Calculations on the aqueous cleavage of the Ge-Ge bond of GeH3-GeH3 (a cluster model of germanium) by acid hydrolysis with H3O⁺ (3 further explicit waters, etchant at 1 mol/L, direct path with no adduct) with ωB97M-V/SMD//B3LYP-D4 (remark: this method missed its lab check) yield an electronic energy of the reactant complex relative to the isolated reactants of -21.9 kJ mol⁻¹, an electronic energy of the transition state relative to the separated reactants (Ge-O forms, Ge-Ge breaks and 2 H transfers) of 147.2 kJ/mol and a ΔE_elec of the product complex vs. separated reactants of -8.7 kJ mol⁻¹.

With ωB97M-V/SMD//B3LYP-D4, we obtain for the aqueous cleavage of the Sn-O bond of Sn(OH)3-OSn(OH)3 (a cluster model of SnO2) by HF (6 further explicit waters, etchant at 1 mol/L, a path on which the metal first binds the new group) (remark: this method missed its lab check; includes the metal's uptake of water; the metal may hold too few waters; forms with a further bridge, which can be much lower, were left out) an electronic energy of the reactant complex relative to the isolated reactants of -210.4 kJ mol⁻¹, an electronic energy of the first transition state (Sn–F bond formation with 2 hydrogen transfers) with respect to the isolated reactants of -161.7 kJ mol⁻¹, an E_el(INT1, bond intact, new non-water group on the metal) − E_el(separated reactants) of -237.8 kJ mol⁻¹, a ΔE(TS2, 2 H transfers) relative to separated reactants of -184.3 kJ mol⁻¹, an electronic energy of the second intermediate (bond intact, new non-water ligand on the metal) relative to separated reactants of -187.4 kJ mol⁻¹ and a ΔE_elec of the product complex vs. separated reactants of -205.1 kJ mol⁻¹.